r²SCAN+rVV10 run on bilayer of H-WSTe (Te-W-S from the bottom) on H-WSTe (S-W-Te from the bottom) with its upper layer shifted 1/6 of the cell's long diagonal from AbA AcA stacking, sites lettered from the bottom, anions in capitals, AbA BaB is at 1/3 (remark: not checked against measurements) finished: total energy minus that of the AbA BaB stacking sequence = 51.62 meV per unit cell, van der Waals gap (distance between facing atomic planes) = 3.992 Å